Simulation summary

crystal & symmetry & theory & mean atomic volume [Å3/atom] \\
\hline
Ga6Se & R-3m & DFT-r2SCAN & 24 \\
Fe11Ni9Si12 & Amm2 & DFT-PBEsol & 11 \\
tungsten molybdenum nitride (WMo$_{2}$N) & #12 & DFT-r2SCAN & 13 \\
La$_{4}$CuP$_{4}$O & #12 & r2SCAN+rVV10 & 23 \\
BaCaRe2O6 & P42/nmc & DFT-HSE06 & 12 \\
intermetallic ThFeCo$_{3}$Ir & #187 & DFT-r2SCAN & 15 \\
LiLa$_{4}$ScTiO$_{10}$ & #4 & DFT-r2SCAN & 13 \\
tungsten molybdenum nitride (W$_{2}$MoN$_{5}$) & #8 & DFT-r2SCAN & 10 \\
CuMn2WO6 & P1 & r2SCAN+U+rVV10 & 11 \\
zinc gallium oxide (ZnGa$_{2}$O$_{2}$) & #194 & DFT-r2SCAN & 14 \\
gallium tantalum oxide (Ga$_{2}$TaO$_{5}$) & #1 & DFT-r2SCAN & 12 \\
chromium indium silicide (Cr$_{2}$InSi) & #2 & DFT-r2SCAN & 16 \\